DFT results

[WC] Ru5Au (P4/mmm): average DOS within approximately ±0.2 eV of the Fermi level = 1.111 states/eV per atom
[HISS] Pu2Pt2Pb (P4/mbm): magnetic moment = 2.08 μ_B/atom
[SevenNet-0 (machine-learned potential)] BaCu2HgP2 (P-3m1) (remark: doubtful: it relaxed to a cell whose proportions differ from the given one's by over 8%): average volume per atom = 20.8 Å³ per atom
[DFT (PBEsol)] O6RuScSr2 (P4/mmm), P4/mmm order with 67% unlike pairs: theoretical bandgap = 0.00 eV